Computed values

surface decomposition of SiFN(CH<sub>3</sub>)<sub>2</sub>* to SiN(CH<sub>3</sub>)<sub>2</sub>* + F* on the Si termination of TiSi<sub>2</sub>(111) in the C54 phase was studied in rev-vdW-DF2 (remark: this method missed its lab check), where its energy barrier for the surface reaction from the adsorbed initial state equals 0.82 eV.

Within RPBE//rev-vdW-DF2, CH<sub>3</sub>NH<sub>2</sub>* → CH<sub>3</sub>* + NH<sub>2</sub>* on the Si-terminated TiSi(210) surface (b < c < a) is found to have an energy barrier for the surface reaction from the adsorbed initial state of 2.38 eV and an apparent activation barrier, referenced to the gas-phase reactant of 1.59 eV.

Within optB88-vdW//rev-vdW-DF2, CCN* dissociation into CN* and C* on the Al-terminated Al<sub>3</sub>Ti(110) surface (remark: the same calculation in rev-vdW-DF2 missed its lab check; a much lower path may exist) is found to have an energy barrier for the surface reaction from the adsorbed initial state of 1.93 eV.

Within r²SCAN+rVV10//rev-vdW-DF2, the reaction Mo((CH3)3CN)2(NH2)* → Mo((CH3)3CN)2(NH)* + H* on Mo/N-terminated β-Mo2N(001) (remark: the same calculation in rev-vdW-DF2 missed its lab check; the program warned about an electronic state) is found to have an energy barrier for the surface reaction from the adsorbed initial state of 1.22 eV.